Relaxed structures from a DFT study of these cases:
- bulk polar (Pca21) ZrO2; stress-free
- bulk CsCl-type RhAl; stress-free
- a shorted capacitor of polar (Pca21) ZrO2 (001) between RhAl(110) electrodes; 8 cation planes thick, CsCl-type RhAl strained to fit the film, abrupt single-domain model

They can include metastable forms, forms that only their symmetry keeps from distorting, and reference structures, such as a clean host or a free molecule. Many lattices were held, and may come from another functional. Learned potentials proposed many of the starting structures, and made any amorphous part.

A periodic stack of film and electrode (30 Al, 96 O, 30 Rh and 48 Zr atoms), relaxed in r2SCAN+rVV10 with its third lattice vector free:
204
Lattice="5.2694 0 0 0 15.1772 0 0.398 -4.633 31.2579" pbc="T T T"
Zr 4.905 5.051 0.04
Zr 2.526 2.543 0.15
Zr 5.136 15.006 0.12
O 3.378 11.1 0.505
O 0.789 11.77 0.645
O 0.715 1.614 0.68
O 0.771 6.602 0.71
O 3.403 0.88 0.784
O 3.349 6.02 0.919
O 4.025 8.664 0.974
O 1.36 4.018 1.117
O 1.41 9.07 1.207
O 4.014 3.596 1.303
O 4.012 13.682 1.349
O 1.403 14.114 1.309
Zr 0.123 7.671 2.437
Zr 2.784 10.042 2.402
Zr 0.145 2.583 2.532
Zr 2.825 -0.125 2.632
Zr 2.739 4.967 2.593
Zr 0.198 12.697 2.566
O 4.588 10.988 3.132
O 1.961 1.637 3.172
O 1.967 11.719 3.21
O 4.601 0.864 3.25
O 4.523 5.983 3.265
O 1.84 6.656 3.255
O 3.804 8.655 3.656
O 1.182 9.026 3.737
O 3.835 3.58 3.802
O 1.18 3.959 3.756
O 1.252 14.089 3.833
O 3.896 13.666 3.853
Zr 2.436 7.673 5.023
Zr 5.09 10.005 5.019
Zr 5.1 -0.13 5.127
Zr 2.461 2.59 5.078
Zr 5.078 4.976 5.068
Zr 2.464 12.702 5.111
O 3.296 0.847 5.726
O 0.671 1.612 5.724
O 3.296 5.951 5.736
O 3.317 10.985 5.73
O 0.662 11.724 5.722
O 0.69 6.672 5.774
O 4.022 3.577 6.318
O 1.391 3.974 6.297
O 4.028 8.63 6.273
O 1.388 9.046 6.303
O 4.012 13.674 6.375
O 1.382 14.077 6.365
Zr 2.789 -0.125 7.641
Zr 0.144 2.589 7.592
Zr 2.773 4.964 7.59
Zr 0.154 7.667 7.592
Zr 2.789 10.006 7.595
Zr 0.152 12.703 7.639
O 4.581 0.846 8.247
O 1.949 1.624 8.224
O 4.567 5.944 8.25
O 1.919 6.677 8.3
O 4.57 10.978 8.277
O 1.943 11.728 8.27
O 3.849 3.579 8.837
O 1.214 3.973 8.817
O 1.225 -1.092 8.9
O 3.853 8.63 8.857
O 1.22 9.042 8.875
O 3.863 13.668 8.904
Zr 2.464 2.574 10.103
Zr 5.107 4.958 10.1
Zr 2.449 7.682 10.149
Zr 5.069 -0.131 10.174
Zr 5.083 10.015 10.157
Zr 2.441 12.714 10.181
O 3.268 0.821 10.742
O 0.635 1.639 10.703
O 3.316 5.943 10.756
O 0.689 6.674 10.848
O 3.288 10.971 10.81
O 0.649 11.748 10.803
O 1.392 3.97 11.317
O 1.358 -1.077 11.447
O 4.035 3.582 11.355
O 4.022 8.629 11.43
O 1.386 9.055 11.445
O 3.985 -1.524 11.451
Zr 5.419 2.536 12.603
Zr 2.767 4.965 12.571
Zr 2.796 -0.129 12.716
Zr 0.186 7.696 12.698
Zr 2.804 10.054 12.715
Zr 5.428 12.731 12.726
O 1.999 1.675 13.132
O 4.64 0.749 13.153
O 4.555 5.963 13.308
O 1.984 6.708 13.347
O 4.625 10.947 13.308
O 1.975 11.806 13.29
O 1.222 3.988 13.791
O 3.822 3.591 13.866
O 3.901 -1.541 14.033
O 1.247 -1.052 14.016
O 3.915 8.631 13.999
O 1.26 9.084 14.032
Zr 5.087 4.882 15.038
Zr 2.393 2.579 15.113
Zr 5.05 -0.09 15.226
Zr 2.475 7.729 15.211
Zr 5.044 10.086 15.268
Zr 2.41 12.763 15.281
O 0.48 1.783 15.4
O 3.159 0.717 15.473
O 0.8 6.613 15.708
O 3.17 10.928 15.68
O 0.56 11.862 15.745
O 3.589 6.128 16.115
O 1.381 4.124 16.259
O 4.006 3.589 16.369
O 1.254 -0.983 16.631
O 3.893 8.678 16.596
O 1.245 8.913 16.649
O 3.82 -1.471 16.678
O 2.138 2.097 17.404
Zr 5.208 7.291 17.381
Zr 5.47 2.743 17.531
Zr 2.707 0.205 17.592
Zr 2.83 4.779 17.717
Zr 5.319 -2.404 17.789
O 4.712 0.827 17.837
Zr 2.704 10.003 17.791
O 4.436 11 18.096
O 1.754 11.715 18.186
O 3.834 6.373 18.684
Rh 0.589 5.249 19.117
Al 4.891 0.883 19.771
Al 2.501 6.735 19.845
Rh 4.253 3.273 20.085
Al 1.558 11.52 20.081
Al 1.741 3.463 20.213
Al 4.966 9.066 20.246
Rh 0.592 -1.338 20.318
Al 3.232 -1.331 20.311
Rh 2.28 0.993 20.273
Rh 2.329 9.107 20.296
Rh 4.148 11.481 20.27
O 5.443 6.546 21.182
Al 5.008 4.943 21.946
Al 3.272 2.414 22.222
Rh 2.46 4.963 22.187
Al 1.359 7.568 22.187
Al 4.999 -2.56 22.326
Al 1.487 -0.058 22.322
Rh 4.146 -0.033 22.33
Rh 0.643 2.43 22.284
Rh 3.925 7.638 22.28
Rh 0.578 10.148 22.342
Al 3.253 10.174 22.324
Rh 2.374 -2.576 22.361
Al 1.494 3.777 24.212
Al 3.185 6.261 24.242
Rh 2.392 1.21 24.348
Al 5.029 1.23 24.341
Rh 4.152 3.74 24.255
Rh 0.541 6.284 24.268
Rh 2.304 8.849 24.311
Al 4.958 8.831 24.324
Rh 0.615 -1.296 24.362
Al 3.256 -1.29 24.373
Al 1.469 11.344 24.411
Rh 4.116 11.363 24.417
Rh 0.633 2.535 26.331
Al 3.268 2.513 26.32
Rh 2.345 5.01 26.281
Al 4.961 5.021 26.327
Al 1.411 7.508 26.297
Rh 4.039 7.535 26.3
Rh 2.345 -2.546 26.405
Al 5.023 -2.511 26.445
Rh 4.158 -0.026 26.413
Rh 0.614 10.054 26.441
Al 1.528 -0.034 26.453
Al 3.231 10.065 26.451
Rh 4.345 -3.786 28.341
Rh 4.01 3.802 28.316
Rh 0.525 6.258 28.318
Rh 2.321 8.569 28.308
Al 5.147 1.305 28.357
Rh 2.373 1.365 28.36
Al 1.438 3.851 28.416
Al 3.21 6.204 28.45
Rh 0.608 -1.199 28.493
Al 3.194 -1.209 28.503
Al 4.956 8.625 28.466
Al 1.578 -4.047 28.643
O 2.577 -2.742 29.458
O 4.247 1.921 29.801
O 1.791 9.867 30.016
O 4.09 -0.838 30.055
O 4.498 9.071 30.121
O 1.256 3.909 30.166
Zr 2.845 2.959 31.127
Zr 5.58 5.493 31.144
Zr 2.906 8.247 31.213
